Q: What does PBEsol ΔSCF on r²SCAN+rVV10 geometries give for a C atom (in C4H8O; bonded to 3 H and C) of reacted butanal (inserted into a surface Si-O bond) on a-SiO₂ with OH coverage of 4.1 nm⁻² (adsorption density 0.69 nm⁻²) (remark: not checked against measurements; one small patch, and a learned potential made the glass; the surface is metastable, as it has a lower form; other products may be lower)?
A: The core-level C 1s binding-energy shift (relative to C bonded to 3 H and C in gaseous butanal) is -0.59 eV.